Crystal & Symmetry & System & Method & Result \\
\hline
TiAl12 & I4/m & - & r2SCAN meta-GGA & average volume per atom 15.9 A^3/atom \\
Mg4B6O13 & I-43m & - & r2SCAN meta-GGA & shear modulus μ 93 GPa; E 238 GPa \\
β-sodium gallate & - & - & r2SCAN meta-GGA & E$_{ST}$(h⁺) 0.68 eV; position of the hole polaron level relative to the valence band edge 1.86 eV; depth of the small hole polaron state localised on oxygen 1.86 eV \\
Sn$_4$CrO$_{11}$ & P$\bar{1}$ & - & r²SCAN+rVV10 & magnetic moment 0.00 Bohr magnetons per atom \\
Ir$_{15}$La$_{16}$TlO$_{48}$ & P$\bar{1}$ & (100) surface & r2SCAN meta-GGA & surface energy per unit area 1.25 J/m^2 \\
BeV2O6 & P-1 & - & r²SCAN+U & D$_{calc}$ 2.56 g/cc; formation energy with respect to competing phases 26 meV per atom \\
MnFe & Pm-3m & - & r2SCAN meta-GGA & formation energy 0.13 eV/atom \\
Zr$_{12}$MgC$_8$O$_8$ & R$\bar{3}$m & - & r2SCAN meta-GGA & shear modulus μ 93 GPa; E 223 GPa \\
Ir5ZnAl3Si & C2/m & - & r2SCAN meta-GGA & D$_{calc}$ 14.20 g/cc; formation energy with respect to competing phases 74 meV per atom; E$_{coh}$ 6.03 eV/atom; density of states at the Fermi level 0.26 per eV per atom \\
BS (boron monosulfide) & C2/m & - & rev-vdW-DF2 & magnetic moment 0.00 Bohr magnetons per atom \\
ilmenite silver antimonate & R$\bar{3}$ & - & r2SCAN meta-GGA & D$_{calc}$ 6.69 g/cc; formation energy with respect to competing phases 23 meV per atom \\
Ag$_{14}$Pd$_3$Ba$_2$ & R$\bar{3}$m & (10$\bar{1}$1) surface & RPBE & O adsorption energy (RPBE) 0.67 eV; CO adsorption energy (RPBE) -1.11 eV; RPBE adsorption energy difference ΔE_O − ΔE_CO 1.78 eV \\
Ni$_2$K$_2$C$_6$O$_{15}$ & R$\bar{3}$c & - & r²SCAN+U & D$_{calc}$ 2.81 g/cc; formation energy with respect to competing phases 80 meV per atom \\
Ga$_2$Ag$_2$Te$_3$S & C2 & - & r²SCAN+rVV10 & theoretical minimum direct energy gap 0.94 eV \\
VTiLa$_2$O$_6$ & P2$_1$/c & - & r2SCAN meta-GGA & average volume per atom 12.2 A^3/atom \\
CuCo$_3$Lu$_2$B$_4$ & P$\bar{4}$m2 & - & r2SCAN meta-GGA & formation energy -0.42 eV/atom \\